Computed values

At the ωB97M-V/SMD//B3LYP-D4 level, the third transition state in the aqueous cleavage of the Si-O bond of SiF2-O in the ring SiF2O(SiH2O)3 (a cluster model of SiO2) by HF (3 further explicit waters, etchant at 1 mol/L, associative path; at this point: H transfer) shows a Si(central)–O(leaving) Wiberg index of 0.59, a partial charge on the central Si from IAO population analysis of 1.95 e and an IAO charge q(O) of the leaving atom of -1.00 e.

According to ωB97M-V/SMD//B3LYP-D4, the fourth intermediate in the aqueous cleavage of the Si-O bond of SiF2-O in the ring SiF2O(SiH2O)3 (a cluster model of SiO2) by HF (3 further explicit waters, etchant at 1 mol/L, associative path; at this point: adduct) has a Si(central)–O(leaving) Wiberg index of 0.36, a partial charge on the central Si from IAO population analysis of 1.95 e and an IAO charge q(O) of the leaving atom of -0.84 e.